Computed values

bare RuAl(110), S atom (bonded to 2 Ru and Al of the surface) of reacted COS (split into CO (on Ru) and S (on Al and Ru)), coverage 1.00 per nm² / RPBE ΔSCF on r2SCAN+rVV10 geometries (remark: not checked against measurements; other products may be lower) / core-level S 2p3/2 binding-energy shift (relative to S bonded to C in gaseous COS, after adding the adsorbate-free surface's work function) -4.59 eV
Br-adsorbed Si(100) (θ = 3.4 Br/nm², clean starting surface: p(2×2), buckled dimers), 1.18 nm² slab cell / HSE06//r2SCAN+rVV10 (remark: r2SCAN+rVV10 missed its lab check on level shifts) / shift of the vacuum level from the unmodified surface (against the potential deep in the slab) 0.37 eV
CH2CC adsorbed on Al/Rh-terminated RhAl(110) / rev-vdW-DF2 (remark: this method missed its lab check) / formation energy (against CH4(g) and H2(g)) 4.42 eV
initially clean AlN(10-10) with 3.2 adsorbed HCl molecules per nm², removal of one surface atom as AlCl3(g), 0.93 nm² slab cell / r2SCAN+rVV10 (remark: not checked against measurements; an upper bound) / removal energy (at the easiest site found, with any ligands taken from the surface) 7.64 eV
gas-phase dissociation Ru(EtCp)(CO)2⁻ → Ru(EtCp)(CO)⁻ + CO / ωB97M-V//ωB97X-D3(BJ) (remark: not checked against measurements) / dissociation energy at 0 K 2.74 eV
substrate-free ZrO2 film 6 cation layers thick, cut parallel to the (010) plane of the monoclinic P21/c crystal, substitutional NH on O sites, 2 per side per 27 Å² cell / LDA on r2SCAN+rVV10 geometries (remark: not checked against measurements) / surface energy (mean of both faces, relative to the crystal and free NH3 and H2O at 0 K) 2.7 J/m² / energy relative to the bulk monoclinic (P21/c) phase and free NH3 and H2O at 0 K 759.7 meV per cation / energy change from the bare film (per O replaced by NH, taking up NH3 and giving off H2O, negative if favorable) 0.958 eV
amorphous Si3N4 surface with 4.3 NH2 nm⁻² and 4.3 NH nm⁻², reaction N-H* + TiCl4 → N-TiCl3* + HCl at a full inhibitor layer of acetylacetone (enol) (bound by Hacac + NH2* → C5H7O2* + NH3; 3.4 per nm²), less one molecule per cell,, at a gas pressure of 10 Pa, in a 1.16 nm² simulation cell / transition-state theory on HSE06-D3(BJ)//r2SCAN+rVV10 (remark: not checked against measurements; its edge-sharing tetrahedra may be unusually reactive; one patch of a glass that a learned potential made; the slab has a lower form; with estimated vibrations) / log10 of the net rate per site in s⁻¹, ignoring competing reactions (150 °C) -12.3 / log10 of the net rate per site in s⁻¹, ignoring competing reactions (250 °C) -10.2 / log10 of the net rate per site in s⁻¹, ignoring competing reactions (350 °C) -8.7
bare monoclinic HfO2(-111), recoil ejection of O from the surface, kick along the outward normal to the O atom, which has 3 O-Hf bonds to the surface and lies 0.46 Å below the highest atom, 1.31 nm² cell at 0 K, one trajectory after a recoil of 10.77 eV / r2SCAN molecular dynamics / kinetic energy of the O along the normal (at 56.74 fs) 1.14 eV / kinetic energy of the O along the normal (at 71.35 fs) 0.95 eV